{"formula": "SrPt2CuAl", "sg": "I-4m2", "xc": "r2SCAN", "mean Bader atomic volume of strontium [Å3]": 17.4, "mean Bader atomic volume of platinum [Å3]": 28.5, "mean Bader atomic volume of copper [Å3]": 13.9, "mean Bader atomic volume of aluminum [Å3]": 7.6}
{"formula": "MgGaSn2", "sg": "Cmmm", "xc": "r2SCAN", "mean Bader atomic volume of magnesium [Å3]": 7.5, "mean Bader atomic volume of gallium [Å3]": 21.5, "mean Bader atomic volume of tin [Å3]": 31.7}